Calculated properties

r²SCAN+rVV10 shifted to the HSE06 gap gives BaGe2As2 (P4_2mc) a RI (long-wavelength limit) of 3.49, an ε∞ of 12.2, a RI at 589 nm of 4.64, a birefringence Δn at long wavelengths of 0.308, a birefringence (λ = 589 nm) of 0.541 and a threshold energy for direct absorption of 1 per micrometer of 1.57 eV.
HSE gives AlC4N2H4Br3 (C2/c) a theoretical energy band gap of 3.61 eV.
r²SCAN gives Hf5Mn4Al (P4/mmm) a cell volume per atom of 16.9 Å³ per atom.
r²SCAN+rVV10 gives ordered Hg0.5Zn0.5I (Cmme) a me*[100] of 0.24 m₀, an electron effective mass me* along the b direction of 0.49 m₀ and an effective mass of electrons along the crystallographic c axis of 0.59 m₀.